Computed values

- 4H-carborundum, F at the C position paired with a C-on-Si antisite, 4H host, defect with charge +3 and Cs point-group symmetry: PBEsol at r²SCAN's lattice mean distance from C to 3 C neighbours (for the defect's C) 1.516 Å, mean distance from F to 2 Si neighbours (for the defect's F) 1.960 Å